Computed values

We ran SevenNet-l3i5 (machine-learned potential) on rhombohedral ZrLa2CaO6 [R3] and found that its VRH shear modulus G is 49.95 GPa, its polycrystalline Young's modulus (Hill) is 128.8 GPa, its C11 is 211.1 GPa, its C12 is 104.0 GPa, its C13 is 58.85 GPa and its C33 is 115.0 GPa.
When tetragonal CdZnMg2Te4 [I-4] is calculated with MACE-MPA-0 (machine-learned potential), the VRH shear modulus G is 13.60 GPa, the polycrystalline Young's modulus (Hill) is 36.27 GPa, the C11 is 46.87 GPa, the C12 is 30.59 GPa, the C13 is 31.04 GPa and the C33 is 46.98 GPa.
When tetragonal ordered CaS0.25Se0.75 [P4/mmm] is calculated with r2SCAN, the VRH shear modulus G is 37.59 GPa, the polycrystalline Young's modulus (Hill) is 91.51 GPa, the C11 is 101.8 GPa, the C12 is 39.47 GPa and the C13 is 20.46 GPa.
When rhombohedral Zn3HgCd3S7 [R3m] is calculated with Stillinger-Weber (force field), the VRH shear modulus G is 36.10 GPa, the polycrystalline Young's modulus (Hill) is 93.90 GPa, the C11 is 134.5 GPa, the C12 is 52.71 GPa, the C13 is 49.90 GPa and the C33 is 131.9 GPa.
When tetragonal GePdNi2Si2 [P4mm] is calculated with MACE-MPA-0 (machine-learned potential), the VRH shear modulus G is 28.75 GPa, the polycrystalline Young's modulus (Hill) is 80.33 GPa, the C11 is 178.4 GPa, the C12 is 79.96 GPa, the C13 is 110.1 GPa and the C33 is 244.5 GPa.
We ran MACE-MPA-0 (machine-learned potential) on Nb5Pt [Cmmm] and found that its VRH shear modulus G is 57.52 GPa, its polycrystalline Young's modulus (Hill) is 157.6 GPa, its ν_H is 0.370, its polycrystalline longitudinal sound velocity is 5.197 km s⁻¹, its polycrystalline shear wave velocity is 2.361 km s⁻¹ and its elastic Debye temperature θ_D is 304.1 K.
We ran r2SCAN on cubic MgS2 [Pa-3] and found that its VRH shear modulus G is 42.71 GPa, its polycrystalline Young's modulus (Hill) is 105.8 GPa, its C11 is 126.5 GPa, its C12 is 38.06 GPa and its C44 is 41.72 GPa.
We ran PET-OMat-S (machine-learned potential) on orthorhombic PbSiGe2 [Pmm2] and found that its VRH shear modulus G is 27.07 GPa, its polycrystalline Young's modulus (Hill) is 68.33 GPa, its ν_H is 0.262, its polycrystalline longitudinal sound velocity is 3.812 km s⁻¹, its polycrystalline shear wave velocity is 2.164 km s⁻¹ and its elastic Debye temperature θ_D is 237.8 K.